Calculated properties

r2SCAN run on intermetallic TaMo₃ [Imma] finished: nearest neighbours (Mo–Mo) = 2.67 Å, nearest neighbours (Ta–Mo) = 2.76 Å
r2SCAN run on iridium tin germanide (Ir₃Sn₂Ge₂) [C2/m] finished: states at the Fermi level = 0.50 per eV per atom
r2SCAN run on rubidium mercury fluoride (Rb₄Hg₃F₁₂) [R3̄m] finished: energy of formation = -2.1 eV/atom
HSE06 run on Pb₂US₄Br [C2/m] finished: calculated band gap = 1.8 eV
r2SCAN run on SmIr4B4 [P42/n] finished: mean Bader charge (Sm) = 1.77 e, mean Bader charge (Ir) = -0.60 e, mean Bader charge (B) = 0.16 e
r2SCAN run on Li₄(OH)₃Br [P2₁/m] finished: r2SCAN gap without the coupling = 5.23 eV
HSE06 run on lithium lead bismuth fluoride (LiPbBiF₈) [I4̄] finished: calculated band gap = 4.1 eV
HSE06 run on K2HgAuCl6 [C2/m] finished: calculated least direct gap = 1.56 eV, calculated band gap with spin-orbit coupling = 1.51 eV
r2SCAN run on Ag2Zn7 [Cmcm] finished: interband ε2 (0.5 eV) = 76, interband ε2 (0.75 eV) = 74, interband ε2 (1 eV) = 39, interband ε2 (1.25 eV) = 20, interband ε2 (1.5 eV) = 19, interband ε2 (2 eV) = 33
r2SCAN + SOC run on strontium lutetium silver sulfide (SrLuAgS₃) [C2/m] finished: r2SCAN gap with the coupling = 1.19 eV
HSE06 run on intermetallic Zr₂Ni₂AlBi [I4̄2d] finished: calculated band gap = 0.7 eV
r2SCAN run on calcium cobalt boride (Ca₂Co₅B₄) [Fmmm] finished: interband ε2 (0.5 eV) = 31, interband ε2 (0.75 eV) = 28, interband ε2 (1 eV) = 26, interband ε2 (1.25 eV) = 36, interband ε2 (1.5 eV) = 24, interband ε2 (2 eV) = 16
r2SCAN run on hafnium cobalt zinc boride (Hf₂Co₅ZnB₂) [P4/mbm] finished: electrons per atom (filled shells, Hf 5d) = 3.2, band centre from the Fermi level (filled shells, Hf 5d) = -3.33 eV, electrons per atom (filled shells, Co 3d) = 7.9, band centre from the Fermi level (filled shells, Co 3d) = -2.35 eV, electrons per atom (filled shells, Zn 3d) = 9.9, band centre from the Fermi level (filled shells, Zn 3d) = -7.21 eV
r2SCAN run on lanthanum nickel iridium germanide (LaNiIrGe₂) [P4/nmm] finished: mean Bader basin volume (La) = 20.2 Å³, mean Bader basin volume (Ni) = 14.8 Å³, mean Bader basin volume (Ir) = 20.6 Å³, mean Bader basin volume (Ge) = 16.4 Å³
r2SCAN+U+rVV10 run on thallium cobalt chloride (Tl₂CoCl₄) [P2₁/m] finished: sizes of spin moments (with spin-orbit coupling, Co) = 2.56 μB
r2SCAN run on ruthenium zinc phosphide (Ru₂Zn₂P) [P4/mbm] finished: colour CIELAB (L*) = 73, colour CIELAB (a*) = 6, colour CIELAB (b*) = -2, colour CIELAB (C*) = 6
r2SCAN+U run on Mn₂OF₃ [Imma] finished: volume = 12 Å³/atom
r2SCAN run on gadolinium dodecaboride [Fm3̄m] finished: mean Bader charge (Gd) = 1.73 e, mean Bader charge (B) = -0.14 e
r2SCAN run on Ag₂CuSiSe₄ [I4̄] finished: permittivity at 633 nm (ε1) = 4.3, permittivity at 633 nm (ε2) = 0.77
r2SCAN run on MgHfZn2 [P4/mmm] finished: absorption of a small sphere in water (400 to 700 nm) = 14 μm²/μm³, absorption of a small sphere in water (700 to 1350 nm) = 6.6 μm²/μm³
r2SCAN+rVV10 run on rubidium cerium sulfide (Rb₂Ce₃S₆) [C2/m] finished: states at the Fermi level = 1.26 per eV per atom
r2SCAN run on intermetallic FeZn₂ [I4₁/amd] finished: elastic constant (C11) = 157 GPa, elastic constant (C12) = 94.3 GPa, elastic constant (C13) = 119 GPa, elastic constant (C33) = 139 GPa, elastic constant (C44) = 87.8 GPa, elastic constant (C66) = 67.1 GPa
r2SCAN run on radium lead fluoride (RaPb₃F₈) [I4/mmm] finished: r2SCAN gap without the coupling = 4.83 eV
r2SCAN run on BaMgSiS4 [P21/m] finished: mean Bader basin volume (Ba) = 27.1 Å³, mean Bader basin volume (Mg) = 6.4 Å³, mean Bader basin volume (Si) = 5.5 Å³, mean Bader basin volume (S) = 32.0 Å³